Simulation summary

[r2SCAN+rVV10] Co2AlGe2 in P-3m1, #164: bulk modulus = 172 GPa
[anisotropic Eliashberg theory in r2SCAN] TiVC2 in Pmmn, #59, spin-orbit: if heavy: anisotropic Eliashberg Tc (r2SCAN, with any spin-orbit correction) = 13.7 K
[r2SCAN] TiMo2Si6 in Fmmm: calculated Eg = 0.00 eV
[r2SCAN] BaNi2P8 in I4/mmm, #139: density = 3.94 g/cc, E_compound − E_competing phases = 197 meV atom⁻¹, cohesive energy per atom = 3.85 eV per atom, D(EF) = 0.70 per eV per atom
[PBEsol] Ni3InGa2 in P212121, #19: volume per atom = 13.3 Å3/atom
[r2SCAN+rVV10] InGa2S3 in Pnnm, #58, (120) face (remark: may be polar): γ_surf = 0.65 J/m2
[r2SCAN] LaAsO in P21/m, (10-1) surface: WF = 2.32 eV
[r2SCAN+U] BaCu3O4 in Cmmm, #65: largest local moment = 0.62 Bohr magnetons, μ_0M_s = 0.00 T
[HSE06] ScIn(PO4)2 in I-4m2, #119: volume per atom = 10.8 Å3/atom
[r2SCAN] GaTi3Ge3TaO16 in Cmmm, #65, (310) face: γ_surf = 1.33 J/m2
[r2SCAN] WN in Pm-3m, (111) surface: γ_surf = 2.76 J/m2
[r2SCAN+rVV10] Te3Se4 in C2/c, #15: density = 5.73 g/cc, E_compound − E_competing phases = 79 meV atom⁻¹, cohesive energy per atom = 2.55 eV per atom, D(EF) = 0.33 per eV per atom
[r2SCAN+rVV10] Ca3BiTe2 in P-3m1, #164, (01-13) face: WF = 3.24 eV
[r2SCAN's bands fitted to HSE06's (with spin-orbit coupling)] CuMgInTe3 in Cm, #8: input bandgap (HSE06+SOC) = 1.24 eV
[PBEsol] CaCeNb2O8 in C2, #5: bulk modulus = 134 GPa
[r2SCAN] La5Ni4C4 in I-4m2, #119: magnetic moment per atom = 0.00 μB per atom
[r2SCAN+U] Cr2TiV2O10 in P-1, #2: magnetic moment per atom = 0.20 μB per atom
[a calculation of effective masses (r2SCAN on HSE06's structure, without spin-orbit coupling)] LiZnGaO3 in P21, #4: electron density-of-states effective mass = 0.35 m₀, m*_DOS,h = 4.59 m₀, mean hole effective mass mh* = 3.04 m₀, minimum CB to CB+1 separation ΔE_min around the CBM = 4.09 eV, effective electron mass mn* in the direction of lowest mass = 0.35 m₀, maximum directional electron effective mass = 0.37 m₀
[a fit to the RPA's screening (on r2SCAN's bands)] LiNb13O33 in C2/m, #12: screening parameter μ = 1.28 Å⁻¹
[r2SCAN] SrNd2B15H2 in I4/mmm, #139: width of the transparency window above the lowest plasmon = 0.72 eV, hyperbolic bandwidth = 0.36 eV, metric chroma (C*) = 23, L* = 42, color coordinate a* = -6, CIELAB b* = -22
[r2SCAN] Y2Ta3Ge4 in P21/c: bulk modulus = 145 GPa
[r2SCAN] Cd2GaC in P-31m, #162: charge-current spin polarization Pj (majority spin positive) = 0.00 %, smallest unscreened plasma frequency for any polarisation direction = 0.77 eV, maximum plasma frequency over all directions = 5.27 eV, ρλ product = 22.6 10⁻¹⁶ Ω m², ρλ along the best axis = 15.4 10⁻¹⁶ Ω m², resistivity scaling figure of merit ρ0 × λ (worst axis) = 387.6 10⁻¹⁶ Ω m²
[r2SCAN] Hf2CO2 in P-3m1: G-modulus = 124 GPa, Young modulus = 319 GPa
[HSE06+D3] AgGe2AsP2 in Cmc21: E_form = 0.03 eV per atom
[r2SCAN, for the best-conducting or the mean polarisation] HfNb3S8 in P2/m (remark: above a zero of ε1 at 0.87 eV that is too damped to count): lowest plasmon energy (best-conducting or mean polarization) = 21.33 eV
[r2SCAN] CaMg4PdAl in Cmcm: magnetic moment per atom = 0.00 μB per atom
[r2SCAN] MnCoIr4Al2 in P4/mmm, #123: largest local moment = 3.65 Bohr magnetons, μ_0M_s = 0.00 T, magnitude of the spin polarisation of the Fermi-level density of states = 0.00 %, E(lowest non-FM order) − E(FM) = -11 meV per magnetic atom
[r2SCAN] Cu4CdSn in P-6m2: root-mean-square band velocity at EF = 12.39 10⁵ m/s, ħω_p,a = 7.18 eV, ωp,b = 7.18 eV, plasma frequency ωp along c = 5.26 eV
[r2SCAN] RbTeO3 in Fm-3m, #225, (111) face (remark: perhaps lowered by a distortion): γ_surf = 0.27 J/m2
[r2SCAN] NbMoSi2N5 in P3m1, #156: density = 5.46 g/cc, E_compound − E_competing phases = 174 meV atom⁻¹, cohesive energy per atom = 6.02 eV per atom, D(EF) = 0.15 per eV per atom
[Boltzmann equation in PET-MAD, on a structure that the potential relaxed and DFT didn't] LiBeP in P4/nmm, #129, temperature: 300: isotropic average of the lattice thermal conductivity κl at 300 K from MLP-based BTE calculations = 7.08 W/m-K, BTE-calculated κ_latt in the direction of easiest heat flow at 300 K (ML interatomic potential) = 8.41 W/m-K, smallest eigenvalue of κ_lat (ML potential, phonon BTE, T = 300 K) = 4.43 W/m-K, lattice thermal conductivity anisotropy ratio κ_max/κ_min at 300 K (BTE, machine-learned potential) = 1.90, average lattice thermal conductivity without isotope scattering at 300 K from the Boltzmann transport equation with a machine-learned interatomic potential = 7.16 W/m-K, mean relative phonon linewidth at 300 K (BTE, machine-learning potential) = 2.50 %
[PBEsol] ScSiSe in P4/nmm: bulk modulus = 93 GPa